| Crystal | Symmetry | Theory | Result |
|---|---|---|---|
| Ta2GdK2RbO8 | P-3m1 | r²SCAN | avg. spin mag. moment per Gd (own + induced) 7 μ_B |
| Na2IrO6H6 | P-1 | r2SCAN+rVV10 | avg. spin mag. moment per Ir (own + induced) 1 μ_B |
| FeBiCa2O6 | C2/m | r²SCAN | avg. spin mag. moment per Fe (own + induced) 4.84 μ_B |
| FeAuO4 | I41md | r²SCAN | avg. spin mag. moment per Fe (own + induced) 4.59 μ_B |
| A-site-ordered perovskite Mn4Cu3DyO12 | - | r²SCAN | avg. spin mag. moment per Mn (own + induced) 2.49 μ_B |
| AuRuS2O8 | P-1 | r²SCAN | avg. spin mag. moment per Ru (own + induced) 1 μ_B |
| WCs2OCl5 | I4mm | r2SCAN+U+rVV10 | avg. spin mag. moment per W (own + induced) 1 μ_B |
| Ba3CoTa2O9 (barium cobalt tantalate) | P-3m1 | r2SCAN+U | avg. spin mag. moment per Co (own + induced) 3 μ_B |